Simulation summary

HSE06 ΔSCF on r2SCAN+rVV10 geometries predicts that a surface Zr atom (bonded to 6 O, and to Cl of the adsorbate; 0.8 Å below the adsorbate-free surface's top heavy atom; one of 2 alike) beside reacted SiMe3Cl (split into C3H9Si (on O) and Cl (on Zr)) on bare monoclinic ZrO2(-111) (coverage 0.75 per nm²) (remark: its lab check passed, but had no case like this; other products may be lower; less sure for a transition metal in a compound) has a core-level Zr 3d5/2 binding-energy shift (relative to the substrate's own line) of -0.05 eV. HSE06 ΔSCF on r2SCAN+rVV10 geometries gives a Zr atom (in Cl2H2NZr; bonded to N and 2 Cl, and to 2 O of the surface) of the adsorbed product of the step O-ZrCl3* + NH3 → O-ZrCl2(NH2)* + HCl (earlier: ZrCl4 binds at O-H and loses Cl as HCl) on SiO2(101) (α-cristobalite, single SiOH: 4.9 nm⁻²) (areal coverage of 0.61 per square nanometer) (remark: not checked against measurements; the product may have lower forms; less sure for a transition metal in a compound) a core-level Zr 3d5/2 binding-energy shift (relative to Zr bonded to 4 Cl in gaseous ZrCl4) of -1.13 eV. r2SCAN ΔSCF on r2SCAN+rVV10 geometries gives a Zr atom (bonded to 4 Cl, and to 2 N of the surface) of intact adsorbed ZrCl4 on amorphous Si3N4 slab terminated by NH2 (4.3 nm⁻²) and NH (4.3 nm⁻²) (areal coverage of 0.86 per square nanometer) (remark: not checked against measurements; one small patch, and a learned potential made the glass; the surface is metastable, as it has a lower form; less sure, as electrons probably drifted into a level that the hole pulls down; less sure for a transition metal in a compound) a core-level Zr 3d5/2 binding-energy shift (relative to Zr bonded to 4 Cl in gaseous ZrCl4) of -3.13 eV and a final-state (screening) part of the Zr 3d5/2 shift (relative to Zr bonded to 4 Cl in gaseous ZrCl4) of -1.43 eV. HSE06 ΔSCF on r2SCAN+rVV10 geometries gives a Zr atom (bonded to 4 N, and to 2 O of the surface) of intact adsorbed Zr(NMe2)4 on clean amorphous InGaZnO4 surface (areal coverage of 0.86 per square nanometer) (remark: not checked against measurements; one small patch, and a learned potential made the glass; partly dissociated, with a bond stretched by over 18%; less sure for a transition metal in a compound) a core-level Zr 3d5/2 binding-energy shift (relative to Zr bonded to 4 N in gaseous Zr(NMe2)4) of 2.28 eV. HSE06 ΔSCF on r2SCAN+rVV10 geometries predicts that a Zr atom (in C6H18N3Zr; bonded to 3 N, and to 2 O of the surface) of the adsorbed product of the step O-H* + Zr(NMe2)4 → O-Zr(NMe2)3* + HNMe2 on hydroxylated wurtzite ZnO(0001), with 5.6 bridging OH per nm² (coverage 0.92 per nm²) (remark: not checked against measurements; the slab has an unscreened polarization field; the product may have lower forms; less sure for a transition metal in a compound) has a core-level Zr 3d5/2 binding-energy shift (relative to Zr bonded to 4 N in gaseous Zr(NMe2)4) of -1.53 eV. r2SCAN ΔSCF on r2SCAN+rVV10 geometries gives a Zr atom (in Cl2Zr; bonded to 2 Cl, and to 4 O of the surface) of the adsorbed product of the step O-H* + O-ZrCl3* → (O)2ZrCl2* + HCl (earlier: ZrCl4 binds at O-H and loses Cl as HCl) on hydroxylated α-Al2O3(0001), with 15.3 bridging OH per nm² (coverage 0.73 per nm²) (remark: not checked against measurements; the product may have lower forms; less sure for a transition metal in a compound) a core-level Zr 3d5/2 binding-energy shift (relative to Zr bonded to 4 Cl in gaseous ZrCl4) of -3.59 eV, an initial-state part of the Zr 3d5/2 shift (relative to Zr bonded to 4 Cl in gaseous ZrCl4) of -2.79 eV and a final-state (screening) part of the Zr 3d5/2 shift (relative to Zr bonded to 4 Cl in gaseous ZrCl4) of -0.80 eV.